{"compound": "a-Si3N4 slab terminated by NH2 (4.3 nm⁻²) and NH (4.3 nm⁻²)", "system": "reaction [C4H8O]* + Ru(PhEt)(Et-chd) → [C4H8O]Ru(PhEt)* + Et-chd (Ru(PhEt)(Et-chd) = (1-ethyl-1,4-cyclohexadiene)(ethylbenzene)ruthenium) at a full inhibitor layer of butanal (bound by butanal → C4H8O*; 0.9 per nm²), cell footprint 1.16 nm², gas pressure set to 10 Pa", "method": "transition-state theory on HSE06-D3(BJ)//r²SCAN+rVV10", "remark": "not checked against measurements; a spectator ligand has slipped on or left its metal; from a constrained structure, not a true saddle; its edge-sharing tetrahedra may be unusually reactive; one patch of a glass that a learned potential made; the constraint may raise the top; the slab has a lower form; with estimated vibrations", "log10 of the net rate per site in s⁻¹, ignoring competing reactions (150 °C)": -33.5, "log10 of the net rate per site in s⁻¹, ignoring competing reactions (250 °C)": -27.0, "log10 of the net rate per site in s⁻¹, ignoring competing reactions (350 °C)": -22.6}
{"compound": "diamond-cubic germanium", "space_group": "Fd-3m, no. 227", "system": "substitutional gold impurity (Au_Ge), total spin moment of 0 μB in the +1 charge state and 1 μB in the 0 charge state", "method": "r2SCAN", "remark": "the spin is unsure; the carrier changes its orbital on the way; depends on the cell's size; such barriers missed their lab check, and real ones can be far lower", "Marcus capture barrier (electron capture at charge +1) [eV]": 1.05, "Marcus capture barrier (hole capture at charge 0) [eV]": 0.00}
{"compound": "cubic molybdenum", "space_group": "Im-3m, no. 229", "system": "freestanding (100) thin film (t = 0.63 nm), thickness: 4 atomic layers, top-side adsorbate: ordered H at 10.1 atoms/nm², temperature: 300 K, transport direction: [011]", "method": "RPBE on rescaled r²SCAN geometries", "remark": "not checked against measurements; for the clean film: functionals differ widely on its moments", "ratio to the clean film's ballistic conductance (along the same crystal direction)": 0.859}
{"compound": "gas-phase reaction SiCl3(CH2CH2CH3) + B(OH)(OSiH3)2 → SiCl2(CH2CH2CH3)(OB(OSiH3)2) + HCl", "system": "second reactant: a molecular model of boron's hydroxyl; surface modeled: silica", "method": "PW6B95-D3(BJ)//ωB97X-D3(BJ)", "remark": "not checked against measurements; part of the path wasn't followed, so the barrier may be higher", "activation enthalpy at 298 K (from separated reactants, singlet path) [kJ/mol]": 89.1}
{"compound": "gaseous GeMeCl3", "system": "name: trichloro(methyl)germane", "method": "binary-encounter-Bethe (BEB) theory on Hartree-Fock orbitals with an ωB97M-V threshold", "remark": "not checked against measurements", "peak total electron-impact ionization cross section [Å²]": 14.5, "electron energy at the peak of the ionization cross section [eV]": 71}
{"compound": "bare Ru(0001)", "system": "reaction Ta(NtBu)(NMe2)3 → Ta(NtBu)(NMe2)2* + NMe2* (Ta(NtBu)(NMe2)3 = (tert-butylimido)tris(dimethylamido)tantalum) at a full inhibitor layer of (dimethylamino)trimethylsilane (bound by SiMe3(NMe2) → SiC5H14N* + ½ H2; 1.9 per nm²), less one molecule per cell,, 1.57 nm² cell", "method": "rev-vdW-DF2//r²SCAN+rVV10", "remark": "not checked against measurements", "reaction energy (from the separated reactants to the adsorbed products) [eV]": -1.61}
{"compound": "Ag(110)/wz-AlN(0001)/Ag(110) heterostructure under short-circuit conditions", "system": "sharp-interface monodomain model, 8 cation planes numbered from tail to head of P, Ag (fcc, Fm-3m) strained to the film's in-plane cell", "method": "r²SCAN+rVV10", "remark": "not checked against measurements; the electrode is strained by up to 7.0%; an electrode reconstructed", "out-of-plane polar cation-anion offset in cation plane 1 [Å]": 0.54, "out-of-plane polar cation-anion offset in cation plane 2 [Å]": 0.56, "out-of-plane polar cation-anion offset in cation plane 3 [Å]": 0.56, "out-of-plane polar cation-anion offset in cation plane 4 [Å]": 0.56, "out-of-plane polar cation-anion offset in cation plane 5 [Å]": 0.56, "out-of-plane polar cation-anion offset in cation plane 6 [Å]": 0.57}
{"compound": "cleavage of the silicon–chlorine bond by aqueous F⁻ on a halogen-etched silicon surface modeled as a SiH(SiH3)2–Cl cluster", "system": "1 M etchant, 3 more waters treated explicitly, associative channel", "method": "ωB97M-V/SMD//B3LYP-D4", "remark": "this method missed its lab check; rough, as its top isn't a saddle", "Gibbs energy barrier at 25 °C (largest rise from the reactants or any minimum reached first) [kJ/mol]": 31.2, "log10 of the Eyring rate per bond in s⁻¹ (25 °C, 1 mol/L of etchant)": 7.3}
{"compound": "an O vacancy near the interface of amorphous HfO2 on amorphous Al2O3", "system": "5.2 Å into the amorphous HfO2 from interface 2, at a site bonded to 4 Hf", "method": "HISS", "remark": "one site in one model; the glass itself may hold the carrier; the same calculation in HSE06 missed its lab check", "transition level above valence band of amorphous HfO2 (0/-1) [eV]": 5.50, "transition level above valence band of amorphous HfO2 (-1/-2) [eV]": 5.84}
{"compound": "α-cristobalite SiO2(101) surface with a single-silanol density of 4.9 nm⁻²", "system": "reaction O-H* + SiHCl3 → O-SiHCl2* + HCl (first ligand exchange), 1.63 nm² simulation cell", "method": "transition-state theory on ωB97M-V//r²SCAN+rVV10", "remark": "r2SCAN+rVV10 missed its lab check on barriers", "log10 of the rate constant of crossing the barrier in s⁻¹ (from the adsorbed state, 300 °C)": 4.6, "log10 of the rate constant of crossing the barrier in s⁻¹ (from the adsorbed state, 400 °C)": 5.6}
{"compound": "the asymmetric 48.2° grain boundary (5 -7 1)/(-1 -1 1) (Σ15) in CsCl-type IrAl", "method": "PBEsol+SOC + Landauer transport", "remark": "the same calculation in r2SCAN missed its lab check on pure metals' clean boundaries; may not be converged", "specific resistance [fΩ m²]": 8.47, "mean electron reflection probability (incident from the (5 -7 1) grain) [%]": 72.4, "mean electron reflection probability (incident from the (-1 -1 1) grain) [%]": 71.6, "Landauer conductance per area [×10¹⁵ S/m²]": 0.08503}
{"compound": "amorphous In-Ga oxide (In:Ga = 3:1)", "system": "Ga atom (bonded to 5 O; 2.86 Å from the defect) at interstitial H (charge +1; as a hydroxyl; nearest metals In at 2.8 Å, Ga at 2.9 Å, In at 2.9 Å, In at 3.1 Å and In at 3.1 Å)", "method": "r2SCAN", "remark": "not checked against measurements; a learned potential made the glass; includes a lasting rearrangement of the glass; without the cell's charged background, about 0.2 eV higher per unit of positive charge; with the core hole its sign may differ", "initial-state Ga 1s binding-energy shift (relative to its element's mean in the defect-free film) [eV]": 0.14, "initial-state Ga 1s binding-energy shift (relative to the same atom without the defect) [eV]": 0.03}